Compound & Symmetry & Case & Theory & Remark & Result \\
\hline
Cu2ZnSnS4 & I-42m & Be substituting for Zn, 1 in 4 & r²SCAN & - & lattice parameter a 5.361 Å; c-axis lattice parameter 10.82 Å; average distance from the dopant site to its 4 nearest neighbors 2.168 Å; atomic volume change ΔΩ/Ω0 -1.886 % \\
rhombohedral CGe4(11-20) slab & #166 & 3.7 Å film & vdW-DF2 & doubtful: it includes the strain energy of another functional's geometry & surface energy σ 0.31 J/m² \\